Simulation summary

compound & case & method & remark & ¹⁷O quadrupolar coupling constant C_Q [MHz] \\
\hline
amorphous InGaZnO4 & O atom (bonded to 1 In and 3 Zn at 1.90 to 2.18 Å), defect-free, quenched sample 8 & LAK on r²SCAN geometries & such values missed their lab check; a learned potential made the glass & 0.57 \\